Simulation summary

HgC2N2S2 (P-1), on the lattice of MnC2N2S2 / MN15 / theoretical band gap: 4.81 eV
Sc2HfInC (P4/mmm), +1.5% uniaxial strain along [110], other dimensions held / DFT-PBEsol / lowest optical phonon at the zone centre (negative if imaginary): 116.4 cm⁻¹
monoclinic sodium magnesium zirconium selenide (Na2MgZrSe4) (P2/m, No. 10), under biaxial strain of +1% in the (010) plane / DFT-PBEsol / lowest optical phonon at the zone centre (negative if imaginary): 46.95 cm⁻¹
trigonal AlBNP (P3m1, No. 156), under biaxial strain of -1.5% in the (0001) plane / DFT-r2SCAN / strain normal to the (0001) plane: 0.423 %
orthorhombic ordered Hg0.25Zn0.75Te (Pmm2, No. 25) / GLLB-SC / hole mass (harmonic mean over directions): 0.170 m_e
Cu4BP (P4/mmm) / DFT (LDA) / volume: 11.4 Å³/atom
Ag2GaBSSe3 (P1) / DFT-PBEsol / formation energy: -0.28 eV/atom
tetragonal intermetallic CrMn2Ni (P4/mmm, No. 123), -0.75% uniaxial strain parallel to [100] / PET-OMat-S (machine-learned potential) / volume: 12.2 Å³/atom
tetragonal Rb2MnGeS4 (I-42m, No. 121) / DFT-PBEsol / net magnetic moment: 0.00 μB/atom
monoclinic Na5HBr3F (Cm, No. 8) / DFT-r2SCAN / mean distance from the Na site to its first shell of neighbours: 2.728 Å
face-centered cubic Ru / DFT-r2SCAN / highest zone-centre vibration of the computed cell: 139.9 cm⁻¹ / Poisson's ratio (Hill average): 0.260 / longitudinal speed of sound in a polycrystal: 6.914 km/s / transverse speed of sound in a polycrystal: 3.939 km/s / elastic Debye temperature: 546.0 K; vs expt.: Ru (A3, P63/mmc): Debye temperature 580 K; Ru (P63/mmc): longitudinal speed of sound 6728 m/s (polycrystal, 293 K); Ru (hcp, P63/mmc): Poisson's ratio 0.25 (298 K, annealed), transverse speed of sound 3740 m/s, or 3.74 km/s
cubic CuBC4N4 (P-43m, No. 215) / GW (G0W0@LDA) / theoretical smallest direct gap: 5.353 eV
CaRhNiGe2 (I-4m2), on the lattice of CaRhNiSi2 / DFT-PBEsol / lowest optical phonon at the zone centre (negative if imaginary): 129.2 cm⁻¹
CsTaTeO6 (P312) / AM05 / mean electron effective mass: 0.65 m_e
monoclinic ordered Sc0.25Al0.75N (Pm, No. 6), under biaxial strain of +2% in the (100) plane / DFT-r2SCAN / volume: 11.5 Å³/atom
tetragonal molybdenum silicide (Mo2Si) (I4/mcm, No. 140) / PBEsol+DMFT / largest lasting moment of a d shell in the paramagnet: 0.093 μB / largest instantaneous moment of a d shell: 1.763 μB / mass enhancement of the quasiparticles: 1.117
tetragonal Ba2ScO3Cl (P4/nmm, No. 129) / DFT-PBEsol / lowest optical phonon at the zone centre (negative if imaginary): 42.41 cm⁻¹ / mean electronic relative permittivity: 4.140 / long-wavelength refractive index (mean over directions): 2.035 / birefringence (extraordinary less ordinary index): -0.011
monoclinic ordered Sn0.5Ge0.5S2 (Pc, No. 7) / DFT-PBEsol / static dielectric constant: 10.1
tetragonal InGaAlBAs4 (I-4, No. 82) / SOGGA (remark: doubtful) / mean electronic relative permittivity: 13.28 / long-wavelength refractive index (mean over directions): 3.644
tetragonal ordered AuMg0.5Zn0.5As (P-4m2, No. 115) / DFT-PBEsol (remark: without LO-TO splitting) / highest zone-center phonon frequency: 228 cm-1
rhombohedral ordered Ge0.75Si0.25 (R3m, No. 160) / DFT-r2SCAN / volume: 22.1 Å³/atom
CaMg2Ag2 (I4/mmm), +2% biaxial strain in the (100) plane, other dimensions held / DFT-HSE06 / lowest optical phonon at the zone centre (negative if imaginary): 74.29 cm⁻¹
trigonal intermetallic Mo2Ru3Ni (P3m1, No. 156), [11-20], [1-100] shear strain component = +0.75% / DFT-r2SCAN (remark: without LO-TO splitting) / highest zone-center phonon frequency: 250 cm-1
Mg2Zn3Se2Te3 (R3m) / PET-MAD-S 1.6 (machine-learned potential) / shear modulus (Hill average): 20.31 GPa / Young's modulus (Hill average): 53.06 GPa / elastic constant C11: 77.77 GPa / elastic constant C12: 30.46 GPa / elastic constant C13: 26.72 GPa / elastic constant C33: 86.89 GPa